First-principles data

| Crystal | Symmetry | System | Method | Remark | Result |
|---|---|---|---|---|---|
| the reaction cyclo[CCCHCHCH]* → CCHCHCHC* on Si/Ti-terminated C54-TiSi2(131) (axes a < b < c) | - | - | optB88-vdW//rev-vdW-DF2 | the same calculation in rev-vdW-DF2 missed its lab check | activation energy from the adsorbed reactant 1.56 eV |
| wurtzite GaN | P63mc | Ga on N's site, charge +1, spin 3/2, about C3v symmetry, nucleus: Ga with 3 N at 1.92 Å and 1 Ga at 2.33 Å, 2.33 Å from the atom with the most spin, mean of 3 alike | HSE06 | the isotropic part lacks core polarization | isotropic hyperfine parameter a(⁶⁹Ga) 116 MHz; anisotropic part (A∥ − a_iso)/2 of the ⁶⁹Ga hyperfine interaction 25.0 MHz |
| LiPtIn2 | Fm-3m | r2SCAN structure | r2SCAN with spin–orbit coupling + Boltzmann transport with a constant mean free path | not checked against measurements | orbital magnetoresistance with the field perpendicular to the current (three-axis average, field × mean free path = 100 T nm) 0.56 %; orbital magnetoresistance with the field perpendicular to the current (three-axis average, field × mean free path = 1000 T nm) 22 %; relative resistivity change from orbital motion in a longitudinal magnetic field, averaged over three axes at Bℓ = 100 T nm 0.51 %; relative resistivity change from orbital motion in a longitudinal magnetic field, averaged over three axes at Bℓ = 1000 T nm 18 % |
| hydrogen interstitial (H_i) in amorphous Ga2O3 | - | simulation cell of 180 atoms, sample ID 2 | r2SCAN + transition-state theory | a learned potential made the glass; not checked against measurements | proton-to-deuteron diffusion coefficient ratio at 100 °C 1.1; proton-to-deuteron diffusion coefficient ratio at 200 °C 1.2; proton-to-deuteron diffusion coefficient ratio at 300 °C 1.3; proton-to-deuteron diffusion coefficient ratio at 400 °C 1.4 |
| magnesium impurity at the CSL Σ5 (210)[001] symmetric tilt boundary in fcc iridium | - | substitutional at an Ir site 1.9 Å from the GB plane, one solute per 0.83 nm² | r²SCAN | this method missed its lab check | segregation energy relative to a substitutional site in bulk Ir (negative = favorable segregation) -0.25 eV |
| borophosphosilicate glass (Si28B6P4O75, B:P:Si = 3:2:14) | - | reaction B-O + H2 → B-H + H-O of one molecule with one B-O bond, single reaction site chosen for low E_product, 1.36 Å bond, first shell of attacked B: 3 O, of leaving O: 1 B and 1 Si, θ(B–O–Si) = 149° | r2SCAN+rVV10 | the glass is a bond-switching model; other bonds change too | ZPVE contribution to the reaction energy ΔEr (w.r.t. the gas-phase reactant and guest-free glass) 0.25 eV |
| gaseous AlCl3(PMe3) | - | - | PBE0-D3(BJ) | - | magnitude of the dipole moment 7.64 D; highest occupied molecular orbital (HOMO) energy -8.10 eV; theoretical HOMO/LUMO gap, ΔEH-L 7.45 eV; zero-point energy (ZPE) 313.9 kJ mol⁻¹; standard absolute molar entropy, 298 K 471 J/(mol K); harmonic wavenumber of the most intense infrared absorption 548 cm⁻¹ |
| Si at the coincidence interface of Ru(0001) with Al-terminated α-Al2O3(0001) | - | most stable site, one solute atom per 0.76 nm², matched at 3:1 surface cells, rotated by 30°, Al2O3 strained by -1.6% and -1.6% | r²SCAN | an idealized interface, with no sites tried inside the Al2O3 | nearest Ru neighbour distance from the Si solute 2.48 Å; nearest O neighbour distance from the Si solute 2.66 Å; nearest Al neighbour distance from the Si solute 2.67 Å; Bader partial charge of the Si impurity atom 0.33 e; Voronoi polyhedral volume of the Si solute atom 13.4 Å3 |